DFT results

With GGA-PBEsol, we obtain for Mg interstitial migration in zinc blende ZnS (path: the lowest for long-range travel, charge +2) (remark: a rival form or path lies close; not checked against measurements) a lowest eigenvalue of the saddle-point elastic dipole tensor relative to the orientation-averaged ground state (positive for lattice expansion) of -2.5 eV, an intermediate principal value of the saddle-point elastic dipole tensor relative to the orientation-averaged ground state (positive = expansive) of 2.6 eV and a largest principal value of the saddle-point elastic dipole tensor relative to the orientationally averaged ground-state dipole tensor (positive for lattice expansion) of 2.6 eV.